First-principles data

- TaNb5As2P4 (Imm2): r2SCAN frequency of the lowest Γ-point optical mode (negative values denote imaginary frequencies) 63.40 cm-1
- tetragonal BeZn2HgTe4 (P-42m): r2SCAN frequency of the lowest Γ-point optical mode (negative values denote imaginary frequencies) 37.40 cm-1
- orthorhombic Rb2CuAuC4 (Pmmm), at 1 GPa: MACE-MPA-0 (machine-learned potential) frequency of the lowest Γ-point optical mode (negative values denote imaginary frequencies) 32.65 cm-1
- monoclinic In3GaP2Sb2 (Cm): PBEsol frequency of the lowest Γ-point optical mode (negative values denote imaginary frequencies) 32.37 cm-1
- trigonal ReFeCo (P3m1): r2SCAN (remark: doubtful) frequency of the lowest Γ-point optical mode (negative values denote imaginary frequencies) 70.06 cm-1
- orthorhombic KNa2AuSe2 (Pnnm): PBEsol frequency of the lowest Γ-point optical mode (negative values denote imaginary frequencies) 35.44 cm-1, mean high-frequency relative permittivity 4.783, long-wavelength index of refraction (isotropic average) 2.187
- cubic BaRuIn3 (Pm-3m): SOGGA frequency of the lowest Γ-point optical mode (negative values denote imaginary frequencies) 59.77 cm-1
- In3GaSbPAs2 (Cm): LDA frequency of the lowest Γ-point optical mode (negative values denote imaginary frequencies) 36.04 cm-1
- ZrIrZnIn (F-43m), -1% uniaxial strain along [110]: PBEsol frequency of the lowest Γ-point optical mode (negative values denote imaginary frequencies) 99.40 cm-1
- monoclinic Sr2ThCu2S5 (C2/m): MACE-MPA-0 (machine-learned potential) frequency of the lowest Γ-point optical mode (negative values denote imaginary frequencies) 57.02 cm-1
- tetragonal SrZn2AlGe (I4mm): PET-OMAD-S (machine-learned potential) frequency of the lowest Γ-point optical mode (negative values denote imaginary frequencies) 65.56 cm-1
- Hf3Zr2S6Se4 (P3m1), at 0.5 GPa: PET-OMat-S+D3(BJ) (machine-learned potential) frequency of the lowest Γ-point optical mode (negative values denote imaginary frequencies) 16.62 cm-1
- AgLiHgSiTe4 (I-4): HSE06 frequency of the lowest Γ-point optical mode (negative values denote imaginary frequencies) 29.72 cm-1
- Ba2IrCu (R3m), +1.5% biaxial strain in the (0001) plane: PET-OMAD-S (machine-learned potential) frequency of the lowest Γ-point optical mode (negative values denote imaginary frequencies) 52.64 cm-1
- NbSi2 (Cmcm), +2.4% biaxial strain in the (001) plane, other dimensions held: MACE-MPA-0 (machine-learned potential) frequency of the lowest Γ-point optical mode (negative values denote imaginary frequencies) 58.08 cm-1
- rhombohedral ordered HgSe0.8Te0.2 (R3m), -2.4% uniaxial strain along [0001]: PBEsol frequency of the lowest Γ-point optical mode (negative values denote imaginary frequencies) 14.58 cm-1
- IrAuSn4 (P4/mmm): PET-OMat-S (machine-learned potential) frequency of the lowest Γ-point optical mode (negative values denote imaginary frequencies) 58.79 cm-1
- Rh2PtCu3 (Amm2), +4.5% shear strain between [100] and [010]: PET-MAD-S 1.6 (machine-learned potential) frequency of the lowest Γ-point optical mode (negative values denote imaginary frequencies) 112.8 cm-1
- trigonal Au2In2Sb (P-3m1), -4.5% uniaxial strain along [11-20], other dimensions held: PBEsol frequency of the lowest Γ-point optical mode (negative values denote imaginary frequencies) 55.70 cm-1
- rhombohedral NaFeS3 (R-3), -2% biaxial strain in the (0001) plane: PET-MAD-S 1.6 (machine-learned potential) (remark: doubtful: it relaxed to a cell whose proportions differ from the given one's by over 8%) frequency of the lowest Γ-point optical mode (negative values denote imaginary frequencies) 44.92 cm-1
- hexagonal MnIn (P6/mmm): PBEsol frequency of the lowest Γ-point optical mode (negative values denote imaginary frequencies) 33.05 cm-1
- rhombohedral ordered In0.6Al0.4As (R3m), +1.5% uniaxial strain along [0001]: r2SCAN frequency of the lowest Γ-point optical mode (negative values denote imaginary frequencies) 35.61 cm-1
- orthorhombic Al4InP3Se3 (Pmm2), on the lattice of Al4GaP3Se3: r2SCAN frequency of the lowest Γ-point optical mode (negative values denote imaginary frequencies) 50.43 cm-1, mean high-frequency relative permittivity 6.693, long-wavelength index of refraction (isotropic average) 2.587
- orthorhombic BiSbIn2O6 (Pmn21): PBEsol frequency of the lowest Γ-point optical mode (negative values denote imaginary frequencies) 66.60 cm-1, mean high-frequency relative permittivity 6.363, long-wavelength index of refraction (isotropic average) 2.523